Simulation summary

According to optB88-vdW, MgZrFe4 [F-43m] has an energy of formation of -0.19 eV/atom. According to PBEsol, MnAu2 [I4/mmm] (on the lattice of TiAu2) (remark: without LO-TO splitting) has a top optical phonon of 176 cm-1.